When SrLa2Te2F4 (I4/mmm) is calculated with OFR2, the conduction-band effective mass is 0.47 m_0.